First-principles data

Within LDA, CrHfC2 in #141 (remark: doubtful) is found to have a magnetocrystalline anisotropy K per atom (K > 0 for an easy axis) of 0.002 meV atom⁻¹, a magnetocrystalline anisotropy energy per unit volume (positive values favor an easy axis) of 0.028 MJ/m³ and an orbital magnetic moment of the most magnetic element of 0.003 μ_B.
Within LDA, 1T-CrTe2 in P-3m1 (remark: doubtful) is found to have a magnetocrystalline anisotropy K per atom (K > 0 for an easy axis) of -0.252 meV atom⁻¹.
Within PBEsol, MnIr2Co in #123 (remark: doubtful) is found to have a magnetocrystalline anisotropy K per atom (K > 0 for an easy axis) of -0.741 meV atom⁻¹ and a magnetocrystalline anisotropy energy per unit volume (positive values favor an easy axis) of -9.541 MJ/m³.
MgFePdPt in #47 (1/1 superlattice) was studied in PBEsol (remark: doubtful), where its magnetocrystalline anisotropy K per atom (K > 0 for an easy axis) equals 0.106 meV atom⁻¹ and its magnetocrystalline anisotropy energy per unit volume (positive values favor an easy axis) equals 1.177 MJ/m³.
NbFe2Pt in #123 was studied in PBEsol (remark: doubtful), where its magnetocrystalline anisotropy K per atom (K > 0 for an easy axis) equals 0.354 meV atom⁻¹ and its magnetocrystalline anisotropy energy per unit volume (positive values favor an easy axis) equals 4.279 MJ/m³.
MoWFe2Pt4 in #123 (1/1 superlattice) was studied in LDA (remark: doubtful), where its magnetocrystalline anisotropy K per atom (K > 0 for an easy axis) equals 0.163 meV atom⁻¹ and its magnetocrystalline anisotropy energy per unit volume (positive values favor an easy axis) equals 1.885 MJ/m³.
Within BEEF-vdW, MnCrB4 in P6/mmm (2 + 2 superlattice) (remark: doubtful) is found to have a magnetocrystalline anisotropy K per atom (K > 0 for an easy axis) of -0.007 meV atom⁻¹, a magnetocrystalline anisotropy energy per unit volume (positive values favor an easy axis) of -0.142 MJ/m³ and an orbital magnetic moment of the most magnetic element of 0.001 μ_B.
Within PBEsol, Pt2Co in #139 (remark: doubtful) is found to have a magnetocrystalline anisotropy K per atom (K > 0 for an easy axis) of -0.474 meV atom⁻¹ and a magnetocrystalline anisotropy energy per unit volume (positive values favor an easy axis) of -5.574 MJ/m³.
Within PBEsol, Co4PtNi in #191 (remark: doubtful) is found to have a magnetocrystalline anisotropy K per atom (K > 0 for an easy axis) of -0.352 meV atom⁻¹ and a magnetocrystalline anisotropy energy per unit volume (positive values favor an easy axis) of -4.966 MJ/m³.